{"formula": "trigonal Sn3Pb3Si2", "sg": "P3m1", "xc": "LDA", "remark": "without LO-TO splitting", "highest optical phonon frequency at Γ [cm-1]": 417}